DFT results

## 4H-carborundum [P6₃mc, hexagonal], Hᵢ-Ge_Si complex, at the k site of the Si sublattice, magnetization 0 μB (charge state +1) and 1 μB (charge state 0), metastable geometry in charge state +1
DD-r2SCAN results
remark: one charge is never the lowest (negative U); one vibration describes it poorly; from an extrapolated curve; such values missed their lab check
Huang–Rhys factor in charge state 0, starting from the geometry of charge state +1: 22